Within r²SCAN+rVV10, BaSrMg2Zn2P4 (space group P-3m1) is found to have a bulk modulus of 63 GPa.
Zr2O3 (space group P-4m2) was studied in DFT (r2SCAN), where its bulk modulus equals 247 GPa.